First-principles data

[r²SCAN+rVV10] rhombohedral LaNi3 (R-3m, no. 166) (remark: the magnetic order is undecided): magnetic moment = 0.1 μB/atom
[HSE06 hybrid DFT] monoclinic Ca3MgSb2N6 (C2/m, no. 12): computed least direct gap = 2.86 eV, computed band gap with spin-orbit coupling = 2.86 eV
[r2SCAN meta-GGA] cubic NaIrTl2H6 (Fm-3m, no. 225): computed least direct gap = 1.39 eV
[r2SCAN meta-GGA] tetragonal Ba2SrCaCl8 (I4/mmm, no. 139): formation energy = -2.8 eV/atom
[r2SCAN meta-GGA] tetragonal CsKNa2Li12Si4O16 (I4/m, no. 87): volume = 11 Å³/atom
[r2SCAN meta-GGA] hexagonal BaRu2Al9 (P6/mmm, no. 191): density = 4.17 g/cm³, energy above competing phases = 36 meV/atom, cohesive energy = 4.39 eV/atom, states at Fermi level = 0.39 per eV per atom
[G0W0 with the Bethe-Salpeter equation (from r²SCAN)] hexagonal tricalcium silicate (Ca3SiO5) (P6_3mc, no. 186): computed optical gap by G0W0 and the Bethe-Salpeter equation = 4.74 eV, energy of the lowest direct exciton by G0W0 and the Bethe-Salpeter equation = 4.75 eV, computed binding energy of the exciton that the optical gap counts = 0.53 eV
[HSE06 hybrid DFT] monoclinic Sr3Sn2Se5 (C2, no. 5): computed band gap = 1.9 eV